1. rutile ZnF2 (P42/mnm): DFT-r2SCAN ε$_{inf}$ 2.42, ionic dielectric constant ε$_{ion}$ 5.11, refractive index n 1.55, birefringence 0.032, reflectance R (hν < E$_g$) 0.047, electronic polarizability α$_e$ 2.65 Å³ per formula unit; vs experiment: refractive index 1.497 (rutile, single crystal)
2. rhombohedral Ca$_3$SeO$_6$ (R-3): DFT-r2SCAN ε$_{inf}$ 3.35, ionic dielectric constant ε$_{ion}$ 6.11, refractive index n 1.83, birefringence 0.026, reflectance R (hν < E$_g$) 0.086, electronic polarizability α$_e$ 13.7 Å³ per formula unit